Computed values

At the RPBE + transition-state theory with a kT/h prefactor level, dangling bond on a silicon atom with two Si and one O nearest neighbors, in the vicinity of the HfO2/Si(001) interface (0.4 Å into the Si from interface 1, the upper (001) face of Si against HfO2, total charge 0, reaction: Si• + H2O → Si-OH + H) (remark: one path at one site in one model; the released atom ends up bonded, not free; not checked against measurements) shows a base-10 logarithm of the zero-point-corrected forward rate in s⁻¹ at 125 °C of 0.7, a base-10 logarithm of the zero-point-corrected forward rate in s⁻¹ at 400 °C of 5.9, a zero-point-corrected log10 of the reverse reaction rate in s⁻¹ at 125 °C of -5.2 and a zero-point-corrected log10 of the reverse reaction rate in s⁻¹ at 400 °C of 2.5. According to RPBE + transition-state theory with a kT/h prefactor, a C dangling bond (backed by three Si) near the interface of SiO2 on the polar faces of 4H-SiC (0.8 Å into the 4H-SiC from interface 2, the C face, (000-1), of 4H-SiC against SiO2, total charge 0, reaction: C-H + H2O → C-OH + H2) (remark: one path at one site in one model; not checked against measurements) has a base-10 logarithm of the zero-point-corrected forward rate in s⁻¹ at 125 °C of -34.5, a base-10 logarithm of the zero-point-corrected forward rate in s⁻¹ at 400 °C of -14.9, a zero-point-corrected log10 of the reverse reaction rate in s⁻¹ at 125 °C of -9.6 and a zero-point-corrected log10 of the reverse reaction rate in s⁻¹ at 400 °C of -0.2.